Formula  Symmetry  System  Method  Remark  a_iso(⁹¹Zr) [MHz]
monoclinic ZrO2  P21/c  Te on O's site, charge +1, spin 1/2, on the O site with 3 Zr at a mean 2.09 Å, about C1 symmetry, nucleus: Zr with 6 O at 2.04 to 2.31 Å and 1 Te at 2.71 Å, 2.71 Å from the atom with the most spin  PBEsol on HSE06 geometries  this charge is never the stable one; the isotropic part is numerically unsure by about 3 MHz; the isotropic part lacks core polarization  -52.0